{"formula": "α-cristobalite SiO2(101) with 4.9 single silanols per nm²", "case": "band of the O-H stretch of hydrogen-bonded OH bonded to Si (one mode per cell) at the reacting site before the step O-HfCl(OH)2* + H2O → O-Hf(OH)3* + HCl (earlier: HfCl4 binds at O-H and loses Cl as HCl, then H2O replaces the grafted group's Cl with OH, releasing HCl (twice)), 1.6 nm² cell", "xc": "rev-vdW-DF2", "remark": "not checked against measurements", "infrared intensity per cell for polarization perpendicular to the surface [km/mol]": 180}
{"formula": "beryllium selenide", "sg": "F-43m", "case": "fully relaxed (111)[11-2] shear deformation", "xc": "r²SCAN", "d(Be–Se) of the most stretched bond at shear strain γ = 38.5% [angstrom]": 2.366, "d(Be–Se) of the most stretched bond at shear strain γ = 42% [angstrom]": 2.397, "d(Be–Se) of the most stretched bond at shear strain γ = 43.8% [angstrom]": 2.433, "d(Be–Se) of the most stretched bond at shear strain γ = 44.6% [angstrom]": 2.465}
{"formula": "hexagonal lanthanum(III) oxide", "case": "silicon-hafnium pair (SiLa–HfLa), charge +2, at a 4-fold site of O, C1 but nearly Cs symmetry, local vibrational mode: the 3rd highest of 4 found about its light atoms, mainly a stretch of O-Si", "xc": "r²SCAN", "remark": "its lab check passed, but had no case like this", "²⁸Si→³⁰Si isotope shift of the harmonic frequency for the defect's Si atom [cm^-1]": -4.3, "change in harmonic vibrational frequency on ¹⁸O labelling of one ¹⁶O lying 1.68 Å from the Si of the defect [cm^-1]": -30.0}
{"formula": "aluminum", "sg": "Fm-3m", "case": "Br_i diffusion, highest-lying saddle configuration for diffusion in 3D, bromine neighboured by 8 Al, host aluminum dislodged from lattice sites", "xc": "r²SCAN", "d_min(Br-Al) [angstrom]": 2.33, "Br–vacancy distance (vacancy on the nearest ideal Al site) [angstrom]": 1.36, "site-to-site distance d for the Br jump [angstrom]": 1.99}
{"formula": "amorphous HfO2 with 6.7 F per nm²", "case": "surface Hf atom (bonded to 3 O and 3 F, and to O of the adsorbate; 2.7 Å below the adsorbate-free surface's top heavy atom) beside intact adsorbed iPrOH, coverage 0.84 per nm²", "xc": "r2SCAN on r2SCAN+rVV10 geometries", "remark": "one small patch, and a learned potential made the glass; the surface is metastable, as it has a lower form; a bond of the surface opens", "net Bader charge of the hafnium atom in the ground state [e]": 2.70, "Bader charge of Hf with the core hole (hole charge included) [e]": 2.87}
{"formula": "rutile titania", "sg": "P4_2/mnm", "case": "iron substituting for titanium (FeTi), total spin moment of 4 μB in the +2 charge state and 3 μB in the +1 charge state", "xc": "HISS", "remark": "one charge is never the lowest (negative U); the spin is unsure; a lower electronic state was found; depends on the cell's size; such values missed their lab check", "vertical photoluminescence energy for electron capture at charge +2 [eV]": 2.11}
{"formula": "AlP (F-43m) with C on 1.56% of the Al sites (3.8×10²⁰ cm⁻³)", "case": "periodic array of neutral dopants, at the undoped r2SCAN lattice, no spin-orbit coupling", "xc": "TASK on r2SCAN geometries", "remark": "not checked against measurements", "theoretical average energy above E_v of the dopant-induced gap band in the minority-spin channel [eV]": 2.10, "theoretical onset of the impurity band in the gap (minority spin, VBM set to zero) [eV]": 1.88, "theoretical top of the spin-down (minority) in-gap impurity band, referenced to the valence band top [eV]": 2.16, "electron filling of the in-gap impurity band (minority spin) [%]": 3, "C site-projected character of the minority-spin impurity band (IB) within the bandgap [%]": 24, "contribution from the neighbours of C to the impurity band in the band gap (minority spin) [%]": 42}
{"formula": "amorphous ternary oxide containing indium and zinc in a mole ratio of 1 to 3", "case": "O atom (bonded to 1 In and 3 Zn; to 1 In and 2 Zn without the defect; 3.31 Å from the defect) at interstitial H (charge -1; as a hydroxyl; nearest metals Zn at 2.5 Å, Zn at 2.6 Å, Zn at 2.7 Å, Zn at 2.7 Å and Zn at 2.8 Å)", "xc": "HSE06 on r2SCAN geometries", "remark": "such values missed their lab check; a learned potential made the glass; it may ionize in a larger cell; metals trap two of the electrons, and in HSE06 such forms are almost never as stable as charge +1; includes a lasting rearrangement of the glass", "C_Q(¹⁷O) [MHz]": -2.98}
{"formula": "β-Ga2O3", "sg": "C2/m", "case": "As on O's site, on the 4i site with 3 Ga neighbours at a mean 1.87 Å", "xc": "r²SCAN", "number of unpaired electrons (q = +7)": 0.0}
{"formula": "acid-mediated (H3O⁺) hydrolytic scission of the Si–O bond in aqueous Si(OH)3-OTi(OH)3 (a molecular model of titanium silicate)", "case": "3 additional explicit waters, etchant concentration 1 mol/L, associative mechanism, alternative to the lowest-energy path located", "xc": "r2SCAN-D4/SMD//B3LYP-D4", "remark": "this method missed its lab check; the metal has fewer neighbors than in many solids, so may react far more easily than its film; the metal may hold too few waters; forms with a further bridge, which can be much lower, were left out", "free energy of activation ΔG_act (25 °C, max. rise from reactants or any prior minimum) [kJ/mol]": 47.5}
{"formula": "the gas-phase ligand exchange Ga(C2H5)(CH3)2 + Al(CH3)3 → Ga(CH3)3 + Al(C2H5)(CH3)2", "xc": "ωB97X-D3(BJ)", "interatomic distance R(Ga-C) of the newly created bond in the first product [angstrom]": 1.97, "Ga–C Mayer bond order in the first product (new bond)": 1.03, "Hirshfeld charge of Ga in the first product [e]": 0.52, "d(Al–C) of the new bond in the second product [angstrom]": 1.96, "MBO of the newly formed Al–C bond in product 2": 1.01, "Hirshfeld partial charge q(Al) in the second product [e]": 0.58}
{"formula": "reaction Ni(CH2CHCH2)(Cp)* → Ni(CH2CHCH2)* + (Cp)* on Al-terminated Ni2Al3(10-11)", "xc": "harmonic transition-state theory on RPBE//rev-vdW-DF2", "remark": "DFT didn't follow the whole path", "log10 of the forward rate constant in s⁻¹ at 200 °C": 2.5, "log10 of the forward rate constant in s⁻¹ at 300 °C": 4.2, "log10 of the forward rate constant in s⁻¹ at 400 °C": 5.4, "log₁₀(k_−1/s⁻¹), reverse step, per site with θ = 1 for each reacting adsorbate, T = 300 °C": -16.0, "reactive sticking coefficient at 300 °C (log10)": -10.1}